We ran r2SCAN on InGa3P2As2 [P-4m2, no. 115] and found that its stiffness matrix element C33 is 120.3 GPa, its stiffness matrix element C44 is 55.26 GPa, its νH is 0.250, its empirical Vickers hardness estimate is 6.755 GPa, its longitudinal acoustic velocity (polycrystalline average) is 5.243 km s⁻¹ and its isotropic aggregate VS is 3.026 km s⁻¹.
We ran rev-vdW-DF2 on LaPtGe2Si [I4mm, no. 107] and found that its stiffness matrix element C33 is 147.7 GPa, its stiffness matrix element C44 is 48.22 GPa, its νH is 0.312, its longitudinal acoustic velocity (polycrystalline average) is 4.340 km s⁻¹, its isotropic aggregate VS is 2.268 km s⁻¹ and its Debye temperature from elastic wave velocities is 277.6 K.
We ran r2SCAN on ScAg2Si2 [I4/mmm, no. 139] and found that its stiffness matrix element C33 is 186.7 GPa, its stiffness matrix element C44 is 48.80 GPa, its νH is 0.326, its longitudinal acoustic velocity (polycrystalline average) is 5.260 km s⁻¹, its isotropic aggregate VS is 2.671 km s⁻¹ and its Debye temperature from elastic wave velocities is 343.8 K.
When FrAgCuPo2 [I-4m2, no. 119] is calculated with PBEsol, the stiffness matrix element C33 is 30.71 GPa, the stiffness matrix element C44 is 7.45 GPa, the νH is 0.364, the longitudinal acoustic velocity (polycrystalline average) is 2.055 km s⁻¹, the isotropic aggregate VS is 0.949 km s⁻¹ and the Debye temperature from elastic wave velocities is 100.3 K.
We ran HISS on CsYIn2Br6 [R3] and found that its stiffness matrix element C33 is 12.21 GPa, its stiffness matrix element C44 is 4.29 GPa, its highest zone-center phonon frequency of the computed cell is 183.0 1/cm, its νH is 0.424, its longitudinal acoustic velocity (polycrystalline average) is 1.958 km s⁻¹ and its isotropic aggregate VS is 0.709 km s⁻¹.
We ran PBEsol on LaTaN2S [P4mm] and found that its stiffness matrix element C33 is 118.5 GPa, its stiffness matrix element C44 is 30.21 GPa, its νH is 0.311, its longitudinal acoustic velocity (polycrystalline average) is 4.986 km s⁻¹, its isotropic aggregate VS is 2.613 km s⁻¹ and its Debye temperature from elastic wave velocities is 334.9 K.
We ran PBEsol on Pt2Zn2Ga [P-3m1] and found that its stiffness matrix element C33 is 245.0 GPa, its stiffness matrix element C44 is 27.48 GPa, its orientationally averaged unscreened plasma frequency is 6.751 eV, its intraband plasma frequency ωp (E ∥ ab) is 7.140 eV, its unscreened plasma frequency along c is 5.895 eV and its orientation-averaged ρλ product is 9.223 10⁻¹⁶ Ω m².
When Hf2NiGa3 [R-3m] is calculated with PBEsol, the stiffness matrix element C33 is 283.9 GPa, the stiffness matrix element C44 is 81.15 GPa, the νH is 0.261, the longitudinal acoustic velocity (polycrystalline average) is 4.802 km s⁻¹, the isotropic aggregate VS is 2.730 km s⁻¹ and the Debye temperature from elastic wave velocities is 362.7 K.
We ran PBEsol on Na2CdGeS4 [I-42m, no. 121] and found that its stiffness matrix element C33 is 106.3 GPa, its stiffness matrix element C44 is 7.97 GPa, its highest zone-center phonon frequency of the computed cell is 382.7 1/cm, its νH is 0.321, its longitudinal acoustic velocity (polycrystalline average) is 3.767 km s⁻¹ and its isotropic aggregate VS is 1.935 km s⁻¹.
We ran HISS on Ba4MgZn [P4/mmm, no. 123] and found that its stiffness matrix element C33 is 21.30 GPa, its stiffness matrix element C44 is 8.50 GPa, its νH is 0.207, its longitudinal acoustic velocity (polycrystalline average) is 2.647 km s⁻¹, its isotropic aggregate VS is 1.609 km s⁻¹ and its Debye temperature from elastic wave velocities is 145.6 K.
When Ta2W2Re [I4mm] is calculated with PBEsol, the stiffness matrix element C33 is 476.0 GPa, the stiffness matrix element C44 is 125.4 GPa, the νH is 0.302, the longitudinal acoustic velocity (polycrystalline average) is 4.964 km s⁻¹, the isotropic aggregate VS is 2.642 km s⁻¹ and the Debye temperature from elastic wave velocities is 347.7 K.
We ran PBEsol on AgGaGeO4 [I-4, no. 82] and found that its stiffness matrix element C33 is 80.22 GPa, its stiffness matrix element C44 is 25.94 GPa, its νH is 0.369, its longitudinal acoustic velocity (polycrystalline average) is 4.458 km s⁻¹, its isotropic aggregate VS is 2.034 km s⁻¹ and its Debye temperature from elastic wave velocities is 279.1 K.